Mg₃MnO₄ in Pm-3m, -2% biaxial strain in the (001) plane
functional: rigid-ion Morse (force field)
strain energy per atom: 8.248 meV atom⁻¹
average of the two in-plane principal stresses (tension taken as positive): -7.028 GPa

S₂Se₂SnTi, atomically thin sheet, +1.5% biaxial strain in its plane
functional: revPBE
remark: doubtful: it includes the strain energy of another functional's geometry
strain energy per atom: -2.278 meV atom⁻¹

Hf₂S₆Ti in C2/m, -1% biaxial strain in the (001) plane
functional: PBE+D3(BJ)
strain energy per atom: 2.451 meV atom⁻¹
average of the two in-plane principal stresses (tension taken as positive): -1.803 GPa

AlAs₆Ga₆Sb in Cm, -0.8% biaxial strain in the (001) plane
functional: GFN1-xTB (tight binding)
strain energy per atom: 0.936 meV atom⁻¹
average of the two in-plane principal stresses (tension taken as positive): -0.773 GPa

CN₇Ti₈ in Cmmm, +2% biaxial strain in the (001) plane
functional: GFN1-xTB (tight binding)
strain energy per atom: 9.221 meV atom⁻¹
average of the two in-plane principal stresses (tension taken as positive): 7.069 GPa

O₆SnSr₂Ti in I4/m, +0.8% uniaxial strain along [001]
functional: GGA-PBEsol
strain energy per atom: 0.571 meV atom⁻¹
uniaxial stress (tension positive): 1.933 GPa

defect chalcopyrite CdGa₂S₄, +3% uniaxial strain along [100]
functional: GGA-PBEsol
strain energy per atom: 2.246 meV atom⁻¹
uniaxial stress (tension positive): 1.167 GPa

ordered Ge₀.₅Si₀.₅O₂ in C2, +2.4% biaxial strain in the (001) plane
functional: GGA-PBEsol
strain energy per atom: 2.931 meV atom⁻¹
average of the two in-plane principal stresses (tension taken as positive): 1.525 GPa

Ge₃Pd₃PtSi in Pm, +1% biaxial strain in the (001) plane
functional: PET-MAD-S 1.6 (machine-learned potential)
strain energy per atom: 1.793 meV atom⁻¹
average of the two in-plane principal stresses (tension taken as positive): 1.782 GPa

Ru₂TiW in P4/mmm, -3% biaxial strain in the (001) plane
functional: r2SCAN meta-GGA
remark: doubtful
strain energy per atom: 33.62 meV atom⁻¹

HfTiSiGe in Pm, -2% biaxial strain in the (001) plane
functional: MACE-MPA-0 (machine-learned potential)
strain energy per atom: 10.80 meV atom⁻¹
average of the two in-plane principal stresses (tension taken as positive): -5.231 GPa

Co₅NiTi₄ in P4/mmm, +2.4% uniaxial strain along [100]
functional: PET-OMat-S (machine-learned potential)
strain energy per atom: 1.673 meV atom⁻¹
uniaxial stress (tension positive): 1.474 GPa

ordered PbZr₀.₅Ti₀.₅O₃ in P4mm, -1.2% biaxial strain in the (100) plane
functional: GGA-PBEsol
strain energy per atom: 2.768 meV atom⁻¹
average of the two in-plane principal stresses (tension taken as positive): -2.828 GPa

alpha-CdO₄S, +2% biaxial strain in the (100) plane
functional: GGA-PBE
strain energy per atom: 1.155 meV atom⁻¹
average of the two in-plane principal stresses (tension taken as positive): 1.026 GPa

B₂CoFe in P2₁/m, +4.5% uniaxial strain along [001]
functional: MACE-MPA-0 (machine-learned potential)
strain energy per atom: 10.36 meV atom⁻¹
uniaxial stress (tension positive): 9.111 GPa

GaMnNi₂ in I4/mmm, +1.5% uniaxial strain along [100]
functional: MACE-MPA-0 (machine-learned potential)
strain energy per atom: 0.774 meV atom⁻¹
uniaxial stress (tension positive): 1.317 GPa